First-principles data

compound; symmetry; system; method; remark; result; measured
zinc blende indium phosphide; F4̄3m, No. 216; under biaxial strain of +2% in the (001) plane; PBE0@PBE; -; calculated min. direct gap 1.766 eV; unstrained InP (zincblende, F-43m): band gap = 1.34 eV (300 K, direct)
WTe₂ (tungsten ditelluride); -; 2D slab, uniaxial Δa/a0 = -3%, with a the shortest lattice vector; GGA-PBEsol; -; electron affinity χ 3.5 eV; -
Ga₅BN₃P₃; Cm, No. 8; -; GGA-PBE; -; formation energy from the elements -0.1 eV/atom; -
CuV₂Se₄; Fd3̄m, No. 227; -; GGA-PBEsol; "not the ground state; doubtful: it includes the strain energy of another functional's geometry"; formation energy from the elements -0.5 eV/atom; -
monoclinic sodium hydroxide; P2₁/m, No. 11; uniaxial strain ∥ [010]: +3%, transverse dimensions constant; GW (G₀W₀@PBE); -; calculated min. direct gap 5.827 eV; -
Ti (titanium); Im3̄m, No. 229; -; r²SCAN; -; "c12 82.42 GPa; c44 5.56 GPa; max. atomic spin moment ms 1.057 μB"; -
BiSbTe₃; -; 2D slab, both in-plane lattice constants changed by +1.6%; HSEsol; doubtful; IP 5.6 eV; -
In₆Se₇; P2₁/m, No. 11; ε_[010] = +1.6%, uniaxial; r²SCAN; -; "maximum first-shell Se–neighbour separation r_max 3.151 angstrom; mean transverse strain ε_trans -0.505 %"; -